crystal & symmetry & system & method & remark & result \\
\hline
disilicon dinitride oxide & No. 36 & Al$_{\mathrm{Si}}$–N$_{\mathrm{O}}$ pair, most stable geometry for each charge state & r2SCAN meta-GGA & the pair may not be bound; not checked against measurements & relaxation volume in charge state -1 with the Fermi level at the valence band maximum 12.1 Å3; relaxation volume ΔV$_{rel}$ of the -1 charge state, Fermi energy at the conduction band edge 1.4 Å3 \\
amorphous ternary oxide containing indium and gallium in a mole ratio of 3 to 1 & - & O atom (bonded to 2 In and 1 Ga; 2.78 Å from the defect) at an O vacancy holding two H (charge 0; as two H on metals; the missing O was bonded to 2 In and 2 Ga; nearest metals Ga at 1.8 Å, In at 2.3 Å, Ga at 2.5 Å, In at 2.6 Å and Ga at 3.5 Å) & HSE06 on r2SCAN geometries & such values missed their lab check; a learned potential made the glass & ¹⁷O C_Q 5.10 MHz \\
amorphous ternary oxide containing gallium and zinc in a mole ratio of 1 to 5 & - & Zn atom (bonded to 4 O; 3.24 Å from the defect) at an O vacancy holding one H (charge -1; as H on metal; the missing O was bonded to 1 Ga and 3 Zn; nearest metals Ga at 1.7 Å, Zn at 1.8 Å, Zn at 2.3 Å, Zn at 2.6 Å and Zn at 3.1 Å) & r2SCAN meta-GGA & such values missed their lab check; a learned potential made the glass; it may ionize in a larger cell; metals trap two of the electrons, and in HSE06 such forms are almost never as stable as charge +1 & ⁶⁷Zn quadrupolar coupling constant C_Q 18.7 MHz; EFG asymmetry parameter η 0.83 \\
aluminium arsenide & No. 216 & compressive loading in the [100] direction, uniaxial stress state & r2SCAN meta-GGA & - & lateral strain ε$_{lat}$ parallel to [010] at 24% axial shortening 9.5 %; lateral strain ε$_{lat}$ parallel to [010] at 26% axial shortening 10.3 %; lateral strain ε$_{lat}$ parallel to [010] at 28% axial shortening 11.2 %; lateral strain ε$_{lat}$ parallel to [010] at 30% axial shortening 12.1 % \\